Calculations on Ga2S3 [Imm2] with DFT-r2SCAN yield an electron effective mass for density of states calculations of 0.28 m0, an effective density of states in the conduction band at 300 K of 3.6e+18 per cm³, a ΔE to next CB of 0.90 eV, an effective mass of holes of 1.1 m0, a m*_DOS,h of 1.8 m0 and an effective valence band density of states (300 K) of 6.2e+19 per cm³. Calculations on C6H10AuCl [P41] with r2SCAN+rVV10 yield an electron effective mass for density of states calculations of 5.8 m0, an effective density of states in the conduction band at 300 K of 3.5e+20 per cm³, a ΔE to next CB of 0.00 eV, an effective mass of holes of 2.7 m0, a m*_DOS,h of 6.9 m0 and an effective valence band density of states (300 K) of 4.6e+20 per cm³. Calculations on C20H18OS [P21] with r2SCAN+rVV10 yield an electron effective mass for density of states calculations of 3.6 m0, an effective density of states in the conduction band at 300 K of 1.7e+20 per cm³, a ΔE to next CB of 0.00 eV, an effective mass of holes of 8.8 m0, a m*_DOS,h of 6.3 m0 and an effective valence band density of states (300 K) of 4e+20 per cm³. With r2SCAN+U, we obtain for WCsF6 [C2/c] an electron effective mass for density of states calculations of 22 m0, an effective density of states in the conduction band at 300 K of 2.5e+21 per cm³, a ΔE to next CB (same spin) of 0.00 eV, an energy offset to the CBM of the other spin channel of 0.47 eV, a m*_DOS,h of 15 m0 and an effective valence band density of states (300 K) of 1.4e+21 per cm³. Calculations on AcNaSe2 [R-3m] with r2SCAN+rVV10 yield an electron effective mass for density of states calculations of 1.3 m0, an effective density of states in the conduction band at 300 K of 3.6e+19 per cm³, a ΔE to next CB of 2.04 eV, an effective mass of holes of 1.4 m0, a m*_DOS,h of 4.1 m0 and an effective valence band density of states (300 K) of 2e+20 per cm³. Calculations on C12H17ClO3 [P-1] with r2SCAN+rVV10 yield an electron effective mass for density of states calculations of 12 m0, an effective density of states in the conduction band at 300 K of 1e+21 per cm³, a ΔE to next CB of 0.00 eV, an effective mass of holes of 30 m0, a m*_DOS,h of 19 m0 and an effective valence band density of states (300 K) of 2.1e+21 per cm³. Calculations on BaTe2 [Pnma] with r2SCAN+rVV10 yield an electron effective mass for density of states calculations of 1.5 m0, an effective density of states in the conduction band at 300 K of 4.8e+19 per cm³, a ΔE to next CB of 0.00 eV, an effective mass of holes of 0.45 m0, a m*_DOS,h of 1.0 m0 and an effective valence band density of states (300 K) of 2.7e+19 per cm³. Calculations on rubidium tellurite [P-3] with DFT-r2SCAN yield an electron effective mass for density of states calculations of 1.9 m0, an effective density of states in the conduction band at 300 K of 6.8e+19 per cm³, a ΔE to next CB of 0.70 eV, an effective mass of holes of 3.7 m0, a m*_DOS,h of 3.4 m0 and an effective valence band density of states (300 K) of 1.6e+20 per cm³.